Computed values

## alpha-quartz SiO2 (space group P3221), N on O's site next to interstitial F, charge 0
r2SCAN results
Bader charge of Si (one atom 2.0 Å from the defect's centre): 3.21 e
Bader charge of Si (one atom 2.1 Å from the defect's centre): 3.20 e
Bader charge of O (one atom 2.6 Å from the defect's centre): -1.61 e
Bader charge of O (mean over 2 atoms 2.7 Å from the defect's centre): -1.62 e
Bader charge of O (mean over 4 atoms 3.1 Å from the defect's centre): -1.61 e
Bader charge of O (mean over 3 atoms 3.2 Å from the defect's centre): -1.61 e

## 4H-SiC (space group P63mc), P on Si's site next to a vacancy of C, 4H polytype, charge -1, on the C site with 4 Si at 1.89 Å and the Si site with 4 C at 1.89 to 1.90 Å, atom: Si with 3 C at 1.96 to 2.10 Å and 2 Si at 2.51 to 2.53 Å, 1.4 Å from the defect
r2SCAN results
remark: the vacancy's electrons may be shared out unevenly
Bader charge of Si (ground state): 1.85 e
change in the Bader charge of Si (from the perfect crystal): -0.88 e

## clean Si(100)-p(2×2) surface with asymmetric dimers, surface Si atom (bonded to 3 Si, and to Si of the adsorbate; 0.3 Å below the adsorbate-free surface's top heavy atom) beside reacted SiH2Cl2 (split into ClH2Si (on Si) and Cl (on Si)), adsorbed at a surface density of 0.85 × 10¹⁴ per cm²
r2SCAN on r2SCAN+rVV10 geometries results
remark: other products may be lower
Bader charge of Si (ground state): 0.14 e
Bader charge of Si (with the core hole, counting its charge): -1.49 e

## bare NiSi(010), in the setting Pnma, whose b is the shortest axis, surface Si atom (bonded to 4 Ni and Si, and to F of the adsorbate; 0.1 Å above the adsorbate-free surface's top heavy atom) beside reacted BF3 (split into BF2 (on Si) and F (on Si)), coverage 0.89 per nm²
r2SCAN on r2SCAN+rVV10 geometries results
remark: the thin slab distorts; the surface is metastable, as it has a lower form; other products may be lower
Bader charge of Si (ground state): 1.07 e
Bader charge of Si (with the core hole, counting its charge): 0.42 e

## beta-Si3N4 (space group P63/m), C on N's site next to interstitial O, charge +1, on the N site with 3 Si at 1.73 Å
r2SCAN results
Bader charge of Si (one atom 2.1 Å from the defect's centre): 3.04 e
Bader charge of Si (one atom 2.2 Å from the defect's centre): 3.10 e
Bader charge of Si (one atom 2.3 Å from the defect's centre): 3.03 e
Bader charge of N (one atom 2.7 Å from the defect's centre): -2.30 e
Bader charge of N (mean over 2 atoms 2.8 Å from the defect's centre): -2.27 e
Bader charge of N (mean over 3 atoms 2.9 Å from the defect's centre): -2.29 e

## uncovered (111) face of CoSi₂ with a terminal silicon–cobalt–silicon trilayer, surface Si atom (bonded to H, 3 Co and 3 Si, and to Si of the adsorbate; 0.1 Å below the adsorbate-free surface's top heavy atom) beside reacted SiH3Cl (split into SiH3 (on Co and Si) and Cl (on Co and Si)), adsorbed at a surface density of 0.91 × 10¹⁴ per cm²
r2SCAN on r2SCAN+rVV10 geometries results
remark: other products may be lower
Bader charge of Si (ground state): 0.86 e
Bader charge of Si (with the core hole, counting its charge): -0.19 e